Computed values

## Mg-Pd-Pb compound MgPdPb in F-43m
DFT (r2SCAN) results
V/N: 22.2 Å³/atom

## CdCl (cadmium monochloride) in C2/m
r2SCAN, of the electrons alone results
Δn: 0.340
refractive index n: 2.181

## Zr2TaCN2 in R3m
DFT (r2SCAN) results
formation energy per atom: -1.34 eV atom⁻¹

## IrPS in Pmn2_1
DFT (r2SCAN) results
formation energy per atom: -0.85 eV atom⁻¹

## YBeBr in P-3m1
r2SCAN+rVV10 results
E_exf: 14.2 meV/Å^2

## potassium silver zinc arsenide (KAgZnAs4) in I-4m2
hybrid DFT (HSE06) results
theoretical VBM–CBM gap: 0.00 eV

## LaBiMn2O6 in R3
DFT (r2SCAN) results
CBM effective mass: 1.04 m₀

## Ac-Ga compound AcGa2 in P6/mmm
DFT (PBEsol) results
V/N: 25.1 Å³/atom

## Heusler ScPd2Sn
DFT (r2SCAN) results
theoretical VBM–CBM gap: 0.00 eV
experiment: band gap = 0 eV (BiF3 type, a metal, no gap)

## YCoH4 in Cmcm
DFT (r2SCAN) results
net spin moment: 0.00 μB/atom

## Pb(SCN)Cl in P-1
DFT (r2SCAN) results
density ρ: 4.38 g/cm³
decomposition energy ΔE_d (compound minus competing phases): 178 meV per atom
cohesive energy E_c: 4.27 eV atom⁻¹

## SbSeBr (antimony selenobromide) in Pnma
r2SCAN+D4 with independent particles and HSE06's gap results
polarization anisotropy of the absorption onset: 0.22 eV

## lithium beryllium antimonide (LiBeSb) in Pnma
r2SCAN with spin-orbit coupling results
spin-orbit split-off energy Δ_SO (r2SCAN): 0.722 eV
r2SCAN spin splitting at the valence band maximum: 0.000 meV
α_R (VBM, r2SCAN): 0.00 eV Å
CBM spin splitting (r2SCAN): 0.000 meV
α_R (CBM, r2SCAN): 0.00 eV Å

## sodium thallium aluminum sulfide (Na2TlAlS4) in I-4
a calculation of effective masses (r2SCAN on HSE06's structure, without spin-orbit coupling) results
effective hole mass m_h* along the direction of smallest mass: 2.03 m₀
effective hole mass m_h* along the direction of largest mass: 2.05 m₀
VB1–VB2 splitting at the VBM: 0.34 eV
smallest r²SCAN direct gap between the first and second conduction bands near the band edge: 2.10 eV
minimum VB1–VB2 splitting over states near the VBM: 0.16 eV
energy of the lowest opposite-spin conduction state above the conduction band minimum: 0.00 eV

## lead lanthanum lutetium sulfide (PbLaLuS4) in Pnma
DFT (r2SCAN) results
net spin moment: 0.00 μB/atom

## Li-Dy-Pb compound LiDyPb2 in P4/mmm
DFT (PBEsol) results
V/N: 24.5 Å³/atom

## Cs2S2O7 (cesium pyrosulfate) in P1
DFT (PBEsol) results
density ρ: 3.25 g/cm³

## MnNiP in P-62m
DFT (r2SCAN) results
net spin moment: 0.00 μB/atom

## barium magnesium silicide (BaMgSi) in Pnma
hybrid DFT (HSE06) results
theoretical lowest direct bandgap: 0.35 eV

## CsLuF4 in Cmcm
DFT (r2SCAN) results
theoretical VBM–CBM gap: 6.33 eV

## monoclinic V6C5 in C2/m
r2SCAN, from the Fermi surface results
average plasma frequency: 3.18 eV

## Cd2B5O9I·H2O in P1, gap: HSE06, wavelength: 532, thickness: 500
PBEsol with independent particles and HSE06's gap, at long wavelengths results
zero-frequency IPA refractive index n(0): 1.87
long-wavelength birefringence in the independent-particle approximation: 0.051

## potassium lithium selenide (KLiSe) in P6_3/mmc
r2SCAN+rVV10 results
density ρ: 2.76 g/cm³
decomposition energy ΔE_d (compound minus competing phases): 50 meV per atom
cohesive energy E_c: 3.11 eV atom⁻¹

## PbC4O4 (lead squarate) in I4/mcm
r2SCAN+rVV10 results
frequency of the lowest-lying optical mode: 65 cm-1
highest phonon frequency at Γ with the non-analytical term correction: 1809 cm-1
total width Δω of the hyperbolic spectral ranges: 222 cm-1
lowest polar transverse optical phonon frequency ω_TO: 78 cm-1

## zirconium mercury carbide (Zr2HgC) in P6_3/mmc
a learned potential, at 300 K with vibrations, on a structure that the potential relaxed and DFT didn't results
volume at room temperature from a machine-learned potential including vibrational effects: 17.68 Å³/atom

## Cs-Na-Au-Bi compound CsNa2Au3Bi2 in P-3m1
r2SCAN+rVV10 results
formation energy per atom: -0.26 eV atom⁻¹

## NaGe in Cmcm
DFT (PBEsol) results
electrical resistivity due to phonon scattering at room temperature along the least resistive direction: 11.86 uOhm cm
resistivity anisotropy ρ_max/ρ_min: 3.19
phonon-limited electrical resistivity at 77 K from the Ziman formula: 3.75 uOhm cm
temperature coefficient of resistivity (TCR) due to electron-phonon scattering at room temperature: 0.35 % per K
Drude transport lifetime τ_tr at room temperature: 15.6 fs
ħω_p (PBEsol): 3.90 eV

## Na3BN2 in Immm
DFT (r2SCAN) results
density ρ: 2.21 g/cm³
decomposition energy ΔE_d (compound minus competing phases): 100 meV per atom
cohesive energy E_c: 3.71 eV atom⁻¹
experiment: Na3BN2 (monoclinic, P21/c): density = 2.1 g/cm³

## mercury aluminum selenide (HgAl2Se4) in Fd-3m
hybrid DFT (HSE06) results
net spin moment: 0.00 μB/atom

## RbZn2AsTe in I4mm
hybrid DFT (HSE06) results
net spin moment: 0.00 μB/atom

## gold aluminum sulfide (AuAlS3) in Pmma
HSE06+D3 results
V/N: 21.1 Å³/atom

## potassium iridium chloride (K3IrCl6) in R-3, temperature: 300
Boltzmann equation in r2SCAN results
direction-averaged lattice contribution to the thermal conductivity at room temperature from Boltzmann transport theory at the r2SCAN level: 0.52 W/(m·K)